Calculated properties

SiF* + H* → HF* + Si* on the Si-terminated IrSi(011) surface (b < a < c) by r²SCAN+rVV10//rev-vdW-DF2 (remark: not checked against measurements) → surface reaction energy ΔE, each adsorbate in its own cell 1.74 eV
reaction Ru(chd)(CO)3* → Ru(cyclo[CH2CHCHCHCHCH])(CO)3* + H* on Ru(0001) precovered with 7.5 H per nm², 1.59 nm² cell, chd: 1,3-cyclohexadiene by rev-vdW-DF2 (remark: this method missed its lab check on clean surfaces' barriers) → forward barrier Ea,fwd, referenced to the adsorbed reactant 0.63 eV, apparent activation energy relative to the gas-phase reactant -2.89 eV, transition-state destabilization relative to the clean surface, both energies referenced to the gas (positive = less stable) 0.30 eV
pristine tungsten (110) substrate, surface W atom (bonded to H and 10 W, and to C and Zr of the adsorbate; level with the adsorbate-free surface's top heavy atom) beside reacted Zr(NMe2)4 (split into C8H23N4Zr (on W) and H (on W)), surface coverage 0.88 nm⁻² by r²SCAN+rVV10 (remark: other products may be lower) → W-H bond distance 1.83 Å, length of the shortest tungsten–tungsten bond 2.67 Å, largest bond length d(W–W) 3.18 Å, distance from surface W to the bonded C atom of the adsorbate 2.16 Å, distance from surface W to the bonded Zr atom of the adsorbate 3.58 Å
NH adsorbate on the silicon-terminated (112) face of tetragonal-phase MoSi2 by r²SCAN+rVV10//rev-vdW-DF2 (remark: the same calculation in rev-vdW-DF2 missed its lab check) → formation energy referenced to gas-phase NH3 and H2 -0.60 eV
atomic hydrogen adsorbed as a layer on Al-terminated θ-CuAl2(001), cell cross-section 1.46 nm^2 by rev-vdW-DF2 (remark: not checked against measurements) → mean formation energy per adsorbate at 0.7 per nm², against H2(g) -0.09 eV, mean formation energy per adsorbate at 2.7 per nm², against H2(g) -0.11 eV, mean formation energy per adsorbate at 5.5 per nm², against H2(g) -0.11 eV, mean formation energy per adsorbate at 8.2 per nm², against H2(g) -0.11 eV, mean formation energy per adsorbate at 10.9 per nm², against H2(g) -0.11 eV, mean formation energy per adsorbate at 19.2 per nm², against H2(g) -0.06 eV
N on O's site in amorphous In-Ga-Zn oxide (In:Ga:Zn = 3:1:2), charge 0, with N bonded to Ga at 1.88 Å, Zn at 1.98 Å, In at 2.11 Å, Zn at 2.15 Å by r²SCAN (remark: a learned potential made the glass) → Bader charge on that N atom -1.23 e
amorphous InGaZnO4, O atom (of those within 4 Å) whose 1s level changes most at an O vacancy holding one H (charge +1) by HSE06 on r²SCAN geometries (remark: such values missed their lab check; a learned potential made the glass; some sites aren't minima in HSE06; some sites include a lasting rearrangement of the glass) → size of the quadrupole coupling C_Q of ¹⁷O (mean over the 7 sites where it's bonded to 2 In, 1 Ga and 1 Zn) 2.82 MHz, mean absolute ¹⁷O NQCC (C_Q) for the 3 sites with a first coordination shell of 2 In and 2 Zn 1.93 MHz, mean absolute ¹⁷O NQCC (C_Q) for the 4 sites with a first coordination shell of 3 In and 1 Zn 2.52 MHz, mean absolute ¹⁷O NQCC (C_Q) for the 5 sites with a first coordination shell of 1 In and 2 Ga 5.97 MHz, size of the quadrupole coupling C_Q of ¹⁷O (mean over the 3 sites where it's bonded to 1 In, 2 Ga and 1 Zn) 2.79 MHz, size of the quadrupole coupling C_Q of ¹⁷O (mean over the 4 sites where it's bonded to 1 In, 1 Ga and 1 Zn) 5.03 MHz
am-SiO2 with a surface OH concentration of 4.1 per nm², surface O atom (bonded to Si, and to Si of the adsorbate; 0.3 Å below the adsorbate-free surface's top heavy atom; one of 2 alike) beside the adsorbed product of the step O-H* + O-Si(nPr)Cl2* → (O)2Si(nPr)Cl* + HCl (earlier: Si(nPr)Cl3 binds at O-H and loses Cl as HCl), surface coverage 0.69 nm⁻² by HSE06 ΔSCF on r²SCAN+rVV10 geometries (remark: its lab check passed, but had no case like this; one small patch, and a learned potential made the glass; the surface is metastable, as it has a lower form; the product may have lower forms) → O 1s core-level binding energy (CLBE, from the surface's pre-adsorption vacuum level, aligned to one measured peak) 538.25 eV, O 1s CLS relative to the substrate component 0.08 eV
Ni(EtCp)2 adsorbed on Al/Ni-terminated NiAl(110) by r²SCAN+rVV10//rev-vdW-DF2 (remark: the same calculation in rev-vdW-DF2 missed its lab check on binding energies) → adsorption free energy in the harmonic approximation at 200 °C and 10 Pa 0.46 eV, adsorption free energy in the harmonic approximation at 300 °C and 10 Pa 0.76 eV, adsorption free energy in the harmonic approximation at 400 °C and 10 Pa 1.06 eV
the bcc Ta(110) / fcc Cu(111) junction, mean of 3 small samples, listed from the bottom up, matched at 10:14 surface cells, strained by up to 1.6%, each crystal's close-packed rows turned from the last one's by 9°, with about 50% of the atoms exchanged at random between the two interfacial planes by r²SCAN + Landauer transport (remark: this method missed its lab check on sharp joins of pure metals; the mixing is imposed, and needn't be stable) → RA 1.08 fΩ m²
elementary step CCHCH(C)O* + * → CCHCHC* + O* on Ir(211) by r²SCAN+rVV10//rev-vdW-DF2 (remark: the same calculation in rev-vdW-DF2 missed its lab check) → forward barrier Ea,fwd, referenced to the adsorbed reactant 0.54 eV
loss of a C atom from CH2C* to the Pt(111) surface, leaving CH2* + C* by rev-vdW-DF2 → carbon–carbon distance in the transition structure (bond being broken) 1.94 Å, TS imaginary mode frequency with a frozen slab (absolute value) 456 cm^-1, transition-state net Bader charge of the adsorbate -0.25 e, zero-point energy correction to the forward activation energy -0.09 eV